{"compound": "GeSiC", "space_group": "Cm", "system": "(010) surface, 9.9 Å film", "method": "r2SCAN", "remark": "doubtful: the cells may differ in a second way, such as a distortion that only some of them made, so their differences needn't come from the stated change", "film thickness t from the outermost nuclear positions [angstrom]": 8.991}
{"compound": "Ni3Al2", "space_group": "Fdd2", "system": "(100) surface, 6.3 Å film", "method": "r2SCAN", "remark": "doubtful: the cells may differ in a second way, such as a distortion that only some of them made, so their differences needn't come from the stated change", "film thickness t from the outermost nuclear positions [angstrom]": 4.462, "shortest interatomic distance d_min [angstrom]": 2.317}
{"compound": "K2HOBr", "space_group": "P21/m", "system": "(100) surface, 12.6 Å film", "method": "r2SCAN", "film thickness t from the outermost nuclear positions [angstrom]": 10.26, "shortest interatomic distance d_min [angstrom]": 0.969}
{"compound": "Sr2RuH6", "space_group": "Fm-3m", "system": "(110) surface, 5.3 Å film", "method": "HSE06", "film thickness t from the outermost nuclear positions [angstrom]": 4.686, "shortest interatomic distance d_min [angstrom]": 1.709}
{"compound": "Sr3GeO", "space_group": "Pnma", "system": "(001) surface, 7.1 Å film", "method": "PBEsol", "film thickness t from the outermost nuclear positions [angstrom]": 6.053, "shortest interatomic distance d_min [angstrom]": 2.374}
{"compound": "CaZnPH", "space_group": "P63mc", "system": "(11-20) surface, 9.9 Å film", "method": "HSE06", "film thickness t from the outermost nuclear positions [angstrom]": 8.249, "shortest interatomic distance d_min [angstrom]": 1.654}
{"compound": "tetragonal cesium lead fluoride CsPb2F5", "space_group": "I4/mmm, no. 139", "system": "(100) surface, slab thickness = 11.8 Å", "method": "HSE06", "remark": "doubtful: the cell's symmetry or starting geometry may have kept it from a lower structure", "film thickness t from the outermost nuclear positions [angstrom]": 10.43, "shortest interatomic distance d_min [angstrom]": 2.199}
{"compound": "orthorhombic B5P2AsSb2", "space_group": "Imm2, no. 44", "system": "(010) surface, slab thickness = 5.1 Å", "method": "r2SCAN", "remark": "doubtful: the cells may differ in a second way, such as a distortion that only some of them made, so their differences needn't come from the stated change", "film thickness t from the outermost nuclear positions [angstrom]": 4.052}
{"compound": "triclinic LiC2HO2", "space_group": "P-1, no. 2", "system": "(010) surface, slab thickness = 9.4 Å", "method": "PBEsol", "film thickness t from the outermost nuclear positions [angstrom]": 7.768, "shortest interatomic distance d_min [angstrom]": 1.095}
{"compound": "LuHOSe", "space_group": "P21/m", "system": "(010) surface, 7.8 Å film", "method": "HSE06", "film thickness t from the outermost nuclear positions [angstrom]": 7.520, "shortest interatomic distance d_min [angstrom]": 0.962}
{"compound": "monoclinic Au-In-Sn compound Au8InSn2", "space_group": "C2/m, no. 12", "system": "(001) surface, slab thickness = 19.3 Å", "method": "PBEsol", "remark": "doubtful: the cells may differ in a second way, such as a distortion that only some of them made, so their differences needn't come from the stated change", "film thickness t from the outermost nuclear positions [angstrom]": 19.05}
{"compound": "monoclinic rubidium cadmium zinc oxide Rb2CdZn2O4", "space_group": "C2/m, no. 12", "system": "(110) surface, slab thickness = 13.1 Å", "method": "HSE06", "film thickness t from the outermost nuclear positions [angstrom]": 12.83, "shortest interatomic distance d_min [angstrom]": 1.839}